First-principles data

[r2SCAN+rVV10] CsRbNaAs in P3̄m1: electrons per atom (filled shells, As 4p) = 4.8, band centre from the valence band top (filled shells, As 4p) = -0.36 eV
[r2SCAN] PtCuSb in Cmce: nearest neighbours (Pt–Cu) = 2.62 Å, nearest neighbours (Pt–Sb) = 2.69 Å
[r2SCAN] Hf₂Nb₃P₂ in C2/m: mean Bader basin volume (Hf) = 15.6 Å³, mean Bader basin volume (Nb) = 17.4 Å³, mean Bader basin volume (P) = 18.9 Å³
[r2SCAN] Sr3Ga11 in Immm: unscreened plasma energy of free electrons = 4.83 eV, least unscreened plasma energy over polarisations = 4.11 eV, lowest plasmon = 12.86 eV, plasmonic quality −ε1/ε2 at 633 nm = 0.20, sunlight absorbed by an opaque piece = 32 %, daylight through a 10 nm film = 17 %